DFT results

We ran ωB97X-D3(BJ) on gas-phase ligand exchange between CrO₂Cl₂ and SiH₂I₂ to form CrO₂ClI and SiH₂ClI and found that its r(Cr–I) for the bond formed in the first product is 2.45 Å, its Cr-I Mayer BO (bond formed, product 1) is 1.16, its Cr Hirshfeld charge (first product) is 0.63 e, its new Si–Cl bond length in the second product is 2.04 Å, its Mayer bond index for the Si-Cl bond formed in the second product is 1.18 and its Si Hirshfeld charge (product 2) is 0.30 e.